DFT results

Within DFT (r2SCAN), heavily doped ZnTe (F-43m) with 3.12% substitution of Te by P ([P] = 5.6×10²⁰ cm⁻³) (without spin-orbit coupling, r2SCAN+rVV10 cell size and shape kept as before doping, periodically spaced neutral dopants) (remark: the same calculation in HSE06 missed its lab check) is found to have a theoretical energy gap change of the dopant-free host with an equal number of holes in a homogeneous neutralizing background of 0.010 eV, a shift of the absorption edge to higher energy in the dopant-free host with the same number of holes in jellium of 0.300 eV, a hole optical effective mass (undoped host, same hole concentration, jellium background) of 0.525 m_0 and an unscreened free-carrier plasma energy of the dopant-free host under p-type jellium doping to the same carrier concentration of 1.21 eV.

The reaction 1/2 Cl2(g) → Cl(surface) on Cl-covered Rh(111) at a coverage of 1.3 Cl atoms/nm², starting from the clean surface (lateral cell area of 0.75 nm²) was studied in rev-vdW-DF2//r2SCAN+rVV10 (remark: r2SCAN+rVV10 missed its lab check; its electronic state is in doubt; r2SCAN+rVV10's magnetism here may be an artefact), where its mean reaction energy between zero coverage and this coverage equals -2.18 eV.

Within rev-vdW-DF2, carbon adatom on the (100) surface of iridium is found to have a total net Bader charge summed over the adsorbate atoms of -0.57 e, a Δφ on adsorption at 1.19 nm² per adsorbate of 0.02 eV and a top harmonic vibrational frequency of the adsorbed species of 477 1/cm.

Within DFT (r2SCAN), an In atom (bonded to 4 O; 2.56 Å from the defect) at interstitial H (charge +1; as a hydroxyl; nearest metals Ga at 2.4 Å, Ga at 2.5 Å, In at 2.6 Å, Ga at 2.7 Å and In at 3.0 Å) in a-InGaZnO (In:Ga:Zn = 1:2:1) (remark: such values missed their lab check, which had only other elements; a learned potential made the glass) is found to have a nuclear quadrupole interaction constant C_Q(¹¹⁵In) of -284 MHz and an EFG asymmetry parameter η of 0.35.

Within DFT (r2SCAN), an O atom (bonded to 3 In and 1 Zn; 3.14 Å from the defect) at an O vacancy holding one H (charge +1; as H on metal; the missing O was bonded to 2 In and 2 Zn; nearest metals Zn at 2.0 Å, In at 2.1 Å, In at 2.1 Å, Ga at 3.7 Å and Ga at 3.7 Å) in a-InGaZnO (In:Ga:Zn = 5:1:6) (remark: such values missed their lab check; a learned potential made the glass; includes a lasting rearrangement of the glass) is found to have a ¹⁷O NMR quadrupolar coupling parameter C_Q of 1.57 MHz and an EFG asymmetry parameter η of 0.24.

Within DD-PBE0 on HSE06 geometries, the Al_Sn-Al_Sn complex in tetragonal rutile tin(IV) oxide (charge -1, spin 1/2, about Cs symmetry, nucleus: Sn with 6 O at 2.04 to 2.21 Å, 2.21 Å from the atom with the most spin) (remark: the isotropic part lacks core polarization) is found to have an isotropic ¹¹⁹Sn hyperfine coupling constant A_iso of 138 MHz and an axial component b of the tin-119 hyperfine tensor (A∥ = A_iso + 2b) of 7.70 MHz.

Within transition-state theory on HSE06-D3(BJ)//r2SCAN+rVV10, the reaction SiH3CH3(g) → SiH3* + CH3* (dissociative adsorption) at two top atoms that face each other across a trough (bare Si and bare Si) on otherwise H-saturated Si(110) (1.25 nm² slab cell) (remark: r2SCAN+rVV10 missed its lab check on barriers) is found to have a log10 of the surface reaction rate constant in s⁻¹, starting from the adsorbed state, at 800 °C of 8.1 and a log10 of the surface reaction rate constant in s⁻¹, starting from the adsorbed state, at 1000 °C of 8.5.

The complex formed by substitutional vanadium on the Si site and a vacancy on the C sublattice in 4H-carborundum (4H polytype, charge -2, spin 1/2, on the hexagonal site of C and the quasi-cubic site of Si, about Cs symmetry, nucleus: Si with 3 C at 1.92 to 1.96 Å and 1 V at 2.58 Å, 2.58 Å from the atom with the most spin, mean of 2 alike) was studied in hybrid DFT (HSE06), where its local spin population from Voronoi analysis equals -0.048 electrons, its s-orbital spin population in the atom's PAW sphere equals -0.011 electrons and its site-projected net spin of p character (PAW sphere) equals -0.019 electrons.